Computed values

Crystal, Case, Functional, Remark, Result
an O vacancy near the interface of amorphous Al2O3 on amorphous InGaZnO4, "2.4 Å into the amorphous InGaZnO4 from interface 1, at a site bonded to 2 Ga + 1 Zn", r²SCAN, one site in one model; one charge is only metastable; the glass itself may hold the carrier; a nearby site is lower; a lower state of another sort isn't counted; not converged with the cell's size; a lower structure may be missing; the same calculation in HSE06 missed its lab check, (+2/+1) charge transition level above the VBM of amorphous InGaZnO4 2.03 eV; (+2/0) charge transition level above the VBM of amorphous InGaZnO4 1.74 eV
"missing O atom with H added, near the boundary of amorphous SiO2 on amorphous InGaZnO4", "a-InGaZnO4 side of interface 2, d = 6.3 Å", TASK, one site in one model; the glass itself may hold the carrier; the passivant doesn't stay bonded at the defect; an unsure charge correction; the same calculation in HSE06 missed its lab check, (+3/+1) charge transition level above the VBM of amorphous InGaZnO4 1.99 eV
near-interface W_Ga in an a-HfO2/a-InGaZnO4 stack, "a-InGaZnO4 side of interface 1, d = 2.8 Å", HISS, one site in one model; a metastable level in HSE06; the glass itself may hold the carrier; the same calculation in HSE06 missed its lab check, (+3/+2) charge transition level above the VBM of amorphous InGaZnO4 3.47 eV; (+2/+1) charge transition level above the VBM of amorphous InGaZnO4 3.04 eV